Simulation summary

1. MgB2GeO6 in R-3, #148: r2SCAN meta-GGA theoretical smallest direct gap 5.479 eV
2. CdMg4S3Te2 in Imm2, #44: SCAN theoretical smallest direct gap 1.961 eV
3. C16H2Br2F10N4 in P-1, at 6 GPa: r2SCAN+D4 theoretical smallest direct gap 1.816 eV
4. Sr4MgS5 in I4/mmm, #139: HSE06 hybrid DFT theoretical smallest direct gap 3.266 eV